Calculated properties

We ran r²SCAN with HSE06 band edges on Cl on F's site in rutile MgF2 (space group P42/mnm) (in the growth that favours it most) and found that its defect formation energy at the valence band maximum (q = +2) is -0.38 eV, its defect formation energy at the valence band maximum (q = +1) is -0.38 eV and its defect formation energy at the valence band maximum (q = 0) is 1.30 eV. When a germanium antisite on the bismuth site in orthorhombic Bi2GeO5 (space group Cmc21) (defect formation energy minimized over growth conditions) is calculated with r²SCAN with HSE06 band edges, the defect formation energy with E_F halfway between the VBM and CBM is 1.94 eV. We ran PBE0 on the magnesium–hydrogen complex (Mg_B–H_i) in h-BN (space group P63/mmc) and found that its (0/+) donor level above the valence band is 1.08 eV and its (2−/0) transition level above the valence band is 5.32 eV. We ran r²SCAN+rVV10 on LaUO2I2 (space group P4mm) and found that its bulk interlayer spacing is 9.15 Å and its minimum interlayer atom–atom distance is 4.21 Å.